At the optB88-vdW level, Mg2NBr [#166] shows a calculated minimum direct band gap of 2.294 eV.

At the CAM-B3LYP level, Mg3BeTe4 [#8] shows a calculated minimum direct band gap of 5.947 eV.

According to GFN1-xTB (tight binding), AlB4N5 [#160] (under an applied pressure of 5 GPa) has a calculated minimum direct band gap of 1.135 eV.

According to hybrid DFT (HSE06), AlIn3AsSb3 [#6] has a calculated minimum direct band gap of 0.254 eV.